Computed values

r2SCAN+U predicts that monoclinic MoSbO4 (No. 9) has a maximum on-site magnetic moment of 0.53 Bohr magnetons, a saturation magnetization of 0.14 T and a ferromagnetic stabilization energy relative to the lowest competing magnetic order of 2 meV per magnetic atom.